- LaTaN3 (C2/m): r2SCAN electronic density of states N(E_F) with SO coupling 0.22 per eV per atom, cohesive energy per atom with spin-orbit coupling (SOC) 6.45 eV atom⁻¹
- CsInBiH (P3m1): r2SCAN+rVV10 electronic density of states N(E_F) with SO coupling 0.008 per eV per atom
- EuAgBi (P63/mmc): r2SCAN+rVV10 electronic density of states N(E_F) with SO coupling 0.25 per eV per atom
- KAc2IrO6(O2) (P2/m): r2SCAN electronic density of states N(E_F) with SO coupling 0.21 per eV per atom
- CsIrPoO6 (Imma): r2SCAN electronic density of states N(E_F) with SO coupling 0.22 per eV per atom
- VFeSb (P-3m1): r2SCAN electronic density of states N(E_F) with SO coupling 0.28 per eV per atom
- Cs5IrO6 (C2/m): r2SCAN electronic density of states N(E_F) with SO coupling 0.28 per eV per atom
- Sb2Po2Se (R-3m): r2SCAN+rVV10 electronic density of states N(E_F) with SO coupling 0.006 per eV per atom
- Ba7TeSe5 (Cmcm): r2SCAN+rVV10 electronic density of states N(E_F) with SO coupling 0.29 per eV per atom
- RhSnIrO6 (P42nm): r2SCAN electronic density of states N(E_F) with SO coupling 0.16 per eV per atom
- Ba4AuSbI2 (P2/m): r2SCAN+rVV10 electronic density of states N(E_F) with SO coupling 0.26 per eV per atom
- BiCrS2 (P2/c): r2SCAN electronic density of states N(E_F) with SO coupling 0.14 per eV per atom
- Na2Ti2Sb2O (I4/mmm): r2SCAN electronic density of states N(E_F) with SO coupling 0.05 per eV per atom
- NiAuI4 (C2/m): r2SCAN+U+rVV10 electronic density of states N(E_F) with SO coupling 0.29 per eV per atom
- Ra2CeIrO6 (Fm-3m): r2SCAN electronic density of states N(E_F) with SO coupling 0.18 per eV per atom
- Sr2MnIrO6 (I4/m): r2SCAN+U electronic density of states N(E_F) with SO coupling 0.49 per eV per atom